Computed values

Q: What does r2SCAN give for SrLaSi3 (space group Cmcm)?
A: The density of states within about 0.4 eV of the Fermi energy is 0.513 states/eV per atom.

Task: estimate the PBEsol result for LuPd3Au (space group Cm).
Answer: density of states within about 0.4 eV of the Fermi energy 0.533 states/eV per atom, ω_max(Γ) of the simulation cell 167.9 cm⁻¹ and mixing enthalpy with respect to I4/m LuPd4 and I4/m LuAu4 -9.080 meV atom⁻¹

Task: estimate the OFR2 result for the point defect Pt(Fe) in L21 Co2FeAl (1 in 8).
Answer: density of states within about 0.4 eV of the Fermi energy 0.346 states/eV per atom, spin polarisation near the Fermi level 17.79 %, total spin moment ms of the cell 38 μB and largest single-site spin moment (m_max) 2.759 μB

Q: What does vdW-DF give for Ru3Ir2 (space group P-6m2)?
A: The density of states within about 0.4 eV of the Fermi energy is 0.922 states/eV per atom.

Q: What does PBEsol give for the point defect La(i)^{0} in LaPt3Sn (space group P4mm) (30-atom cell)?
A: The density of states within about 0.4 eV of the Fermi energy is 0.472 states/eV per atom.

Q: What does PBEsol give for a neutral As-on-Bi antisite in SrBiAs (space group Cmcm) (30-atom cell)?
A: The density of states within about 0.4 eV of the Fermi energy is 0.376 states/eV per atom.

Task: estimate the SOGGA result for MgYZn2In (space group F222).
Answer: density of states within about 0.4 eV of the Fermi energy 0.469 states/eV per atom

Q: What does optB88-vdW give for the point defect V(Si)^{0} (site 4 of 7) in SnSi7C2 (space group Cm) (30-atom cell) (remark: doubtful: a missing or small moment may come from starting with too little spin, or none)?
A: The density of states within about 0.4 eV of the Fermi energy is 0.199 states/eV per atom.